DFT results

Calculations on PdCu6 (R-3m) with r2SCAN yield a DOS near EF (about ±0.4 eV) of 0.289 states/eV per atom.
With vdW-DF2, we obtain for Y6ZnSe5 (C2/m) a DOS near EF (about ±0.4 eV) of 0.408 states/eV per atom.
With HISS, we obtain for Nb2Fe3Co (R-3m) (remark: doubtful: the cell isn't fully relaxed) a DOS near EF (about ±0.4 eV) of 0.469 states/eV per atom, a spin polarisation of the electronic states near the Fermi level of 38.35 % and a maximum local spin moment of 3.370 Bohr magnetons.
Calculations on the Sb_{As} defect (5-fold site) in ordered Hf0.5Zr0.5GeAs (P4mm) (1 in every 8 substituted) with optB88-vdW yield a DOS near EF (about ±0.4 eV) of 0.350 states/eV per atom.